DFT results

[r²SCAN+rVV10] ZnGaON in Pmc21: volume = 12 Å³/atom
[r2SCAN meta-GGA] SrLuPt2 in Pm-3m, (110) surface: surface energy = 0.9 J/m2
[GGA-PBEsol] cation-first AlSb-on-GaSb heterojunction at a strain of −2%: size of the barrier's strain = 2.73 %
[r²SCAN+rVV10] ordered ReTe0.5Se1.5 in P-1, triclinic: volume = 22 Å³/atom
[r2SCAN meta-GGA] SrPt3 in R-3m, (10-14) surface: surface energy = 1.3 J/m2
[r2SCAN meta-GGA] Cd3Cl16HgNa8 in Pm, monoclinic: net moment = 0.0 μB/atom
[r²SCAN+rVV10] AlB2-type ZrB2 in P6/mmm: energy of formation = -1.1 eV/atom; vs experiment: formation enthalpy -76.7 kcal/mol (298 K)
[r2SCAN meta-GGA] AcCuSi in I4_1md, tetragonal: energy of formation = -0.6 eV/atom
[PBEsol] GaAs: GaAs with 1 Te added and 3 As removed, in charge state −1, structure 3885e4: energy from the start = 0.08 eV
[r2SCAN meta-GGA] monoclinic C3N6Tm2, H interstitial (remark: 4f moments left out): binding energy of one added H atom = -1.79 eV, volume that one added H atom takes up = 0.9 Å³, change of the cell's net moment with one H atom added = 0.00 μB
[r2SCAN meta-GGA] Na4P4O8N4H4·2H2O in C2/c, monoclinic: net moment = 0.0 μB/atom
[r²SCAN+U] Fe2NaO4 in P-1, triclinic: theoretical least direct gap = 1.15 eV
[r2SCAN meta-GGA] AlMg2O6Ta in R3, rhombohedral: volume = 10 Å³/atom
[vdW-DF3-opt2] MgGa2Te4 in R-3m: energy of formation = -0.4 eV/atom
[r2SCAN meta-GGA] Na2O4RbV in I-42m, tetragonal: theoretical band gap = 4.2 eV
[rev-vdW-DF2] CaTiBr6 in R3: volume = 31 Å³/atom
[r²SCAN+rVV10] BrCrO in Pmmn, orthorhombic: theoretical least direct gap = 1.56 eV
[HSE06 hybrid DFT] CsYbP in P4/nmm: theoretical band gap = 1.3 eV
[r2SCAN meta-GGA] B10Be2HTa6 in P-62m, hexagonal, no spin: energy of formation = -0.6 eV/atom
[r²SCAN+rVV10] O2PbPt in Imma, orthorhombic: volume = 15 Å³/atom
[r2SCAN meta-GGA] Cs2Ba2Te3 in I213: net moment = 0.0 μB/atom
[PBEsol] configuration 127378 of 1 Ge and 3 O added to Si(001) lacking 1 host Si: energy from the start = -4.85 eV
[HSE06+D3] COSc2 in R-3m, rhombohedral: theoretical band gap = 0.3 eV
[r²SCAN+rVV10] CdCs2S2 in Ibam, orthorhombic: volume = 34 Å³/atom